DFT results

KRu2As2 (I4/mmm) | r²SCAN+rVV10 | density ρ: 6.18 g/cc | signed distance to the hull of all other phases (positive above): -52 meV/atom | E_coh: 4.55 eV per atom | density of states at the Fermi level: 0.48 per eV per atom
sodium mercury tin sulfide Na₂HgSnS₄ (I4̄2m) | r²SCAN, of the electrons alone, at long wavelengths | index of refraction: 2.155 | birefringence: 0.307